First-principles data

NaMo3O4(PO4)3 [P-1, triclinic]
functional: r2SCAN+U
hole effective mass at 2° from the a axis: 2.1 m_0
mh* (6° from b): 43 m_0

CoCrSe4 [C2/m, monoclinic]
functional: r2SCAN+rVV10
site-resolved magnetic moment (Co): 0.19 Bohr magnetons
site-resolved magnetic moment (Cr): 2.59 Bohr magnetons

SrNiIn [C2/m, monoclinic]
functional: r2SCAN meta-GGA
resistivity × MFP, worst axis: 51.8 ×10⁻¹⁶ Ω m²

Ta5Zn [Cmmm, orthorhombic]
functional: r2SCAN meta-GGA
minimum tantalum–zinc bond distance d_min: 2.79 Å
NN Ta–Ta separation: 2.81 Å

Hf6RuGa2 [P-62m, hexagonal]
functional: r2SCAN meta-GGA
interband contribution to ε2 at 0.5 eV: 73
interband contribution to ε2 at 0.75 eV: 48
interband contribution to ε2 at 1 eV: 30
interband contribution to ε2 at 1.25 eV: 26
interband contribution to ε2 at 1.5 eV: 20
interband contribution to ε2 at 2 eV: 16

Pt4CuSn [C2/m]
functional: r2SCAN meta-GGA
real dielectric function ε1(633 nm): -8.6
imaginary part of the dielectric constant at a wavelength of 633 nm: 17

ScAl2Si [I4/mmm]
functional: r2SCAN meta-GGA
Sc 3d partial density of states at the Fermi level per eV per Sc atom: 0.46
Al 3p partial density of states at the Fermi level per eV per Al atom: 0.17
Si 3p partial density of states at the Fermi level per eV per Si atom: 0.15

Na2BaSnTe4 [I-42m, tetragonal]
functional: r2SCAN+rVV10
E_f: -1.06 eV atom⁻¹